DFT (PBE) gives C (Fd-3m) (remark: without LO-TO splitting) a highest-frequency Γ mode without LO–TO splitting of 1301 cm^-1. In the lab, it shows a highest zone-centre phonon of 1331 cm⁻¹ (diamond, Raman). DFT (PBEsol) predicts that ordered Ta$_{0.5}$Nb$_{0.5}$P (Pc) (under biaxial strain of +1.5% in the (001) plane) has a volume of 15.8 Å3/atom. DFT (PBE) predicts that cubic CsPbBr3 (Pm-3m) (+3.6% shear strain between [001] and [110]) has a total energy per atom referenced to zero strain of 0.720 meV per atom and a shear stress of 0.155 GPa. PW91 gives AlN (F-43m) (+2% biaxial strain in the (111) plane) a min. optical phonon freq. at Γ (imag. as negative) of 599.6 cm^-1, a direction-averaged optical dielectric constant of 4.661, a zero-frequency electronic refractive index (directional average) of 2.159 and a n$_{e}$ − n$_{o}$ of -0.022. Experimentally, unstrained AlN (P63mc) has a refractive index of 2.15 (at 413.3 nm). Experimentally, unstrained AlN (zinc blende, F-43m) has an electronic permittivity of 4.2.